{"compound": "cubic In4ZnMgN4F4", "space_group": "F-43m", "system": "lattice parameters set to MgZnSc4N4F4 values", "method": "DFT-PBE", "mean NN distance [Å]": 2.010, "average In-site bond length (3 nearest neighbors) [Å]": 2.170}
{"compound": "hexagonal AuNaTe", "space_group": "P6_3/mmc", "system": "under uniaxial strain of +1% in the [0001] direction, other dimensions fixed", "method": "DFT-PBE", "mean NN distance [Å]": 2.973, "shortest Au–X distance (X in the first shell) [Å]": 2.714, "maximum distance from Au to its first-shell neighbors [Å]": 2.714}
{"compound": "Sn2SeS3", "system": "sheet, biaxial in-plane strain ε = +0.75%", "method": "DFT-PBE", "mean NN distance [Å]": 2.633, "thickness between the outermost atoms [Å]": 3.267, "shortest S–X distance (X in the first shell) [Å]": 2.615, "maximum distance from S to its first-shell neighbors [Å]": 2.621}
{"compound": "tetragonal HfZrO4 (HZO)", "space_group": "I4_1/a", "system": "under uniaxial strain of +2.4% in the [001] direction, other dimensions fixed", "method": "DFT-PBEsol", "mean NN distance [Å]": 2.051, "shortest Zr–X distance (X in the first shell) [Å]": 2.073, "maximum distance from Zr to its first-shell neighbors [Å]": 2.073}
{"compound": "TaSe2 (tantalum diselenide)", "system": "sheet, biaxial in-plane strain ε = -1%", "method": "DFT-PBEsol", "mean NN distance [Å]": 2.579, "thickness between the outermost atoms [Å]": 3.364, "shortest Se–X distance (X in the first shell) [Å]": 2.579, "maximum distance from Se to its first-shell neighbors [Å]": 2.579}
{"compound": "monoclinic Mo3TiGe8", "space_group": "Pm", "system": "under uniaxial strain of -3% in the [100] direction, other dimensions fixed", "method": "DFT-PBEsol", "mean NN distance [Å]": 2.562, "shortest Mo–X distance (X in the first shell) [Å]": 2.542, "maximum distance from Mo to its first-shell neighbors [Å]": 2.881}
{"compound": "W2MoN3", "space_group": "P3m1", "system": "+2% biaxial strain in the (0001) plane, other dimensions held", "method": "DFT-PBE", "mean NN distance [Å]": 2.012, "shortest Mo–X distance (X in the first shell) [Å]": 2.000, "maximum distance from Mo to its first-shell neighbors [Å]": 2.080}
{"compound": "cubic Ru3Ta", "space_group": "Pm-3m", "system": "[110] axis strained uniaxially by +1.5%", "method": "DFT-r2SCAN", "remark": "doubtful: the k-mesh, or the interpolation on it, may be too coarse", "mean NN distance [Å]": 2.740, "shortest Ru–X distance (X in the first shell) [Å]": 2.740, "average strain perpendicular to the loading direction [%]": -0.438}
{"compound": "zincblende gallium arsenide", "space_group": "F-43m", "system": "ε_biax = +2.4% in the (110) plane, all other strains zero", "method": "DFT-PBE", "mean NN distance [Å]": 2.518, "shortest As–X distance (X in the first shell) [Å]": 2.518, "maximum distance from As to its first-shell neighbors [Å]": 2.539}
{"compound": "orthorhombic SrTiO3 (strontium titanate)", "space_group": "Pnma", "system": "lattice parameters set to SrHfO3 values", "method": "DFT-PBEsol", "mean NN distance [Å]": 2.191, "average Ti-site bond length (6 nearest neighbors) [Å]": 2.032}
{"compound": "tetragonal TiHfBaSrO6", "space_group": "P4/mmm", "system": "lattice parameters set to SrBaHfZrO6 values", "method": "DFT-r2SCAN", "mean NN distance [Å]": 2.213, "average Ti-site bond length (6 nearest neighbors) [Å]": 2.053}
{"compound": "HfZrSiGeO8", "space_group": "I-4", "system": "+1.12% shear strain between [110] and [001]", "method": "DFT-PBE", "mean NN distance [Å]": 1.799, "shortest Ge–X distance (X in the first shell) [Å]": 1.786, "maximum distance from Ge to its first-shell neighbors [Å]": 1.787}
{"compound": "W3MoCrN5", "space_group": "P3m1", "system": "+1% uniaxial strain along [0001], other dimensions held", "method": "DFT-PBEsol", "mean NN distance [Å]": 2.141, "shortest W–X distance (X in the first shell) [Å]": 2.136, "maximum distance from W to its first-shell neighbors [Å]": 2.211}
{"compound": "tetragonal FeLuBC", "space_group": "P4mm", "system": "lattice parameters set to ScFeBC values", "method": "DFT-PBEsol", "mean NN distance [Å]": 1.850, "mean first-shell distance ⟨R⟩ for the Lu site [Å]": 2.559}
{"compound": "monoclinic TaScCl8", "space_group": "P2", "system": "sheared by +6.75% between the [010] and [100] axes", "method": "PBE+D3(BJ)", "mean NN distance [Å]": 2.341, "shortest Ta–X distance (X in the first shell) [Å]": 2.257, "maximum distance from Ta to its first-shell neighbors [Å]": 2.507}
{"compound": "monoclinic ZnMg3O4", "space_group": "C2/m", "system": "ε_biax = +1.5% in the (001) plane, all other strains zero", "method": "DFT-PBE", "mean NN distance [Å]": 2.132, "shortest Mg–X distance (X in the first shell) [Å]": 2.122, "maximum distance from Mg to its first-shell neighbors [Å]": 2.162}
{"compound": "tetragonal MoOS", "space_group": "P4/nmm", "system": "lattice parameters set to ZrOS values", "method": "DFT-PBE", "mean NN distance [Å]": 2.389, "average Mo-site bond length (4 nearest neighbors) [Å]": 2.189}
{"compound": "trigonal ZnCdS2", "space_group": "P3m1", "system": "ε_biax = +4.5% in the (0001) plane, all other strains zero", "method": "DFT-PBE", "mean NN distance [Å]": 2.480, "shortest S–X distance (X in the first shell) [Å]": 2.385, "maximum distance from S to its first-shell neighbors [Å]": 2.608}
{"compound": "monoclinic AlGa3In2N6", "space_group": "Cm", "system": "ε_biax = +3% in the (001) plane, all other strains zero", "method": "DFT-PBEsol", "mean NN distance [Å]": 1.994, "shortest Ga–X distance (X in the first shell) [Å]": 1.953, "maximum distance from Ga to its first-shell neighbors [Å]": 2.068}
{"compound": "orthorhombic VWO4", "space_group": "Cmmm", "system": "ε_biax = +2% in the (001) plane, all other strains zero", "method": "DFT (LDA)", "mean NN distance [Å]": 1.948, "shortest V–X distance (X in the first shell) [Å]": 1.945, "maximum distance from V to its first-shell neighbors [Å]": 1.948}
{"compound": "orthorhombic LaSb2 (lanthanum diantimonide)", "space_group": "Cmce", "system": "ε_biax = +2.4% in the (001) plane, all other strains zero", "method": "DFT-PBEsol", "mean NN distance [Å]": 3.099, "shortest Sb–X distance (X in the first shell) [Å]": 2.879, "maximum distance from Sb to its first-shell neighbors [Å]": 3.495}
{"compound": "rhombohedral AgYF4", "space_group": "R-3m", "system": "lattice parameters set to ScAgF4 values", "method": "DFT-PBE", "mean NN distance [Å]": 2.241, "average Y-site bond length (8 nearest neighbors) [Å]": 2.230}
{"compound": "W4SSe7", "space_group": "Pm", "system": "+2.4% shear strain between [010] and [001]", "method": "PBE+D3(BJ)", "mean NN distance [Å]": 2.502, "shortest Se–X distance (X in the first shell) [Å]": 2.530, "maximum distance from Se to its first-shell neighbors [Å]": 2.543}
{"compound": "trigonal LaLuO3 (lanthanum lutetium oxide)", "space_group": "P3m1", "system": "[0001] axis strained uniaxially by +0.8%", "method": "DFT-PBE", "remark": "doubtful", "mean NN distance [Å]": 2.282, "shortest O–X distance (X in the first shell) [Å]": 2.150}